First-principles data

Task: estimate the HSE06 result for Si3GeC6 [Cm] (+1.5% biaxial strain in the (100) plane).
Answer: computed bandgap 1.46 eV

Q: What does HSE06 give for Sr2Pb4Sb3As [Cm, No. 8]?
A: The computed bandgap is 0.39 eV.

Q: What does HSE06 give for Ag2PdPt5 [Amm2, No. 38]?
A: The computed bandgap is 0.00 eV.

Task: estimate the HSE06 result for BeCd3Te4 [R3m, No. 160].
Answer: computed bandgap 1.85 eV

Q: What does HSE06 give for MgV2S4 [C2/m, No. 12] (remark: doubtful: a missing or small moment may come from starting with too little spin, or none)?
A: The computed bandgap is 0.00 eV.

Q: What does TM give for 1T-HfS2 [P-3m1]?
A: The computed bandgap is 1.11 eV.
When HfS2 (P-3m1) is measured, the band gap is 1.9 eV.

Task: estimate the LDA result for AgCu2Pt [P-6m2].
Answer: computed bandgap 0.00 eV

Q: What does HSE12 give for InAlS2 [Pnma]?
A: The computed bandgap is 1.32 eV.